Crystal; Symmetry; Case; Functional; Remark; Result; measured
GdCuIn; P6̄2m, hexagonal; -; r²SCAN; doubtful: it relaxed to a cell whose proportions differ from the given one's by over 8%; E_form -0.5 eV/atom; -
CoCu₃Al₄; P4/mmm, tetragonal; (110) facet, slab thickness = 10.3 Å; r2SCAN+rVV10; -; electron work function 4.7 eV; -
Hf2TeSe7; Pm; -; r²SCAN; -; average volume per atom 26 Å^3/atom; -
CsMgAgS₂; Cmme, orthorhombic; -; MACE-MPA-0+D3(BJ) (machine-learned potential); -; "Hill shear modulus 10.32 GPa; isotropic Young's modulus in the Voigt–Reuss–Hill (VRH) scheme 26.33 GPa; Poisson's ratio (Voigt–Reuss–Hill average) 0.276; longitudinal sound velocity vl (polycrystalline) 2.869 km s⁻¹; aggregate shear-wave velocity VS 1.597 km s⁻¹; elastic Debye temperature θD 176.4 K"; -
Cu₂MoSe₄; I4̄2m, tetragonal; sheet, 4 monolayers; rVV10; -; CBM effective mass 0.87 m_0; -
Ca2CdI6; P-31m; sheet, 4 layers; DFT-LDA; doubtful: the result may owe much to the strain of another method's geometry; conduction band minimum below the vacuum level 4.2 eV; -
BaSb₂Ga₂O₇; R32, rhombohedral; -; GGA-PBEsol; -; CBM effective mass 0.94 m_0; -
V₂Pt₃; I4/mmm, tetragonal; -; GGA-PBEsol; -; "density of states within about 0.2 eV of the Fermi energy 0.715 states/eV per atom; Hill shear modulus 131.4 GPa; isotropic Young's modulus in the Voigt–Reuss–Hill (VRH) scheme 338.7 GPa; second-order elastic constant C11 524.7 GPa; second-order elastic constant C12 95.92 GPa; second-order elastic constant C13 184.2 GPa"; -
Mg₂YPd₃; P4/mmm, tetragonal; V_Y×, vs. pure elements, 24 atoms/cell; DFT-LDA; doubtful: it includes the strain energy of another functional's geometry; defect formation energy 3.5 eV; -
MoRu₇; P6̄m2, hexagonal; (112̄0) facet, slab thickness = 6.8 Å; r2SCAN+SOC; -; density of states within about 0.2 eV of the Fermi energy 1.278 states/eV per atom; -
Sc6Pb2S; P-3m1; -; GGA-PBEsol; -; average volume per atom 22 Å^3/atom; -
Ta5Nb2Co6; R-3m; -; GGA-PBEsol; -; "density of states within about 0.4 eV of the Fermi energy 1.036 states/eV per atom; Hill shear modulus 116.4 GPa; isotropic Young's modulus in the Voigt–Reuss–Hill (VRH) scheme 301.4 GPa; second-order elastic constant C11 426.8 GPa; second-order elastic constant C12 144.1 GPa; second-order elastic constant C13 160.7 GPa"; -
BaAg₂VSeS₃; P1, triclinic; -; GGA-PBEsol; -; magnetization M 0.1 μB/atom; -
Ta3Nb2W5; P2/m; (110) surface, 9.5 Å film; GGA-PBEsol; -; electron work function 4.1 eV; -
CaLa₂Ni₂; Cmmm, orthorhombic; (100) facet, slab thickness = 6.2 Å; GGA-PBEsol; -; density of states within about 0.2 eV of the Fermi energy 1.069 states/eV per atom; -
SrAc₂S₂H₄; I4/mmm, tetragonal; -; HSE; -; E_form -1.4 eV/atom; -
Ag₄Zn₂Ga₅; C2/m, monoclinic; (001) facet, slab thickness = 12.6 Å; GGA-PBEsol; -; electron work function 4.5 eV; -
In4BSb5; Cm; neutral Sb vacancy (next to 4 In), 30-atom cell, from the pure elements; HSE; doubtful: it includes the strain energy of another functional's geometry; defect formation energy 2.5 eV; -
In₂Ga₂P₃As; P1, triclinic; V_Ga× (site 4 of 4), 32-atom simulation cell; r²SCAN; -; "avg. 1NN radial relaxation around the defect (+ outward, − inward) -0.043 Å; largest atomic shift in the host crystal 0.135 Å"; -
CoFe; Pm-3m; (110) surface, 9.9 Å film; HSE12s; -; calculated band-gap energy 0.0 eV; bulk CoFe (phase not stated): band gap = 0 eV (metallic, no gap)
Si₄C; C2/m, monoclinic; -; DFT-LDA; -; density of states within about 0.4 eV of the Fermi energy 0.146 states/eV per atom; -
LaSF; P6̄m2, hexagonal; Se_F, 1 out of 18; r²SCAN; -; energy of substitution 7.4 eV; -
Mg₄Pd₂Ag₃; P3̄m1, trigonal; (101̄0) facet, slab thickness = 11.7 Å; GGA-PBEsol; -; specific surface energy 1.3 J/m²; -
V₄Co₃Os; Im3̄m, cubic; -; OFR2; doubtful: it includes the strain energy of another functional's geometry; energy relative to the composition-weighted average of VCo and VOs in their Pm3̄m forms -21.60 meV per atom; -